Calculated properties

transition-state theory on r²SCAN-D4//PBE0-D3(BJ) gives the gas-phase reaction La(OtBu)3 → La(OH)(OtBu)2 + Me2C=CH2 (remark: not checked against measurements) a log10 of the high-pressure-limit unimolecular rate constant k∞ in s⁻¹ at 200 °C of -15.4, a log10 of the high-pressure-limit unimolecular rate constant k∞ in s⁻¹ at 300 °C of -10.3 and a log10 of the high-pressure-limit unimolecular rate constant k∞ in s⁻¹ at 400 °C of -6.8.
r²SCAN+rVV10 on rescaled r²SCAN geometries gives F trapped at a vacancy of Al in OsAl (Pm-3m) (remark: not checked against measurements; the lone vacancy reconstructs, with one Os atom moved from its own site to a site of Al) a log₁₀ c$_v$ for 50% F trapping at 100 °C (c$_v$ in vacancies per host atom) of -46.0, a log₁₀ c$_v$ for 50% F trapping at 400 °C (c$_v$ in vacancies per host atom) of -25.7 and a log₁₀ c$_v$ for 50% F trapping at 800 °C (c$_v$ in vacancies per host atom) of -16.3.
r²SCAN+rVV10//rev-vdW-DF2 gives the MoO(acac)/Mo(321) adsorption system (acac: acetylacetonate) (remark: the same calculation in rev-vdW-DF2 missed its lab check) a formation energy relative to Mo(s), CH$_4$(g), H$_2$O(g) and H$_2$(g) of 0.42 eV.
RPBE on rescaled r²SCAN geometries gives the Ti_Ir–O_Ir pair (with O off-center) in cubic Ir (Fm-3m) (108-atom host supercell) (remark: not checked against measurements; may include binding to the vacancy beside O; the interaction reaches far, so further shells and periodic images may matter; only an order of magnitude, with no vibrational entropy) a log10 of the equilibrium association constant K = [XY]/([X][Y]) in dilute solution at 100 °C (pair and free-solute concentrations per host atom) of 11.0 and a log10 of the equilibrium association constant K = [XY]/([X][Y]) in dilute solution at 400 °C (pair and free-solute concentrations per host atom) of 6.3.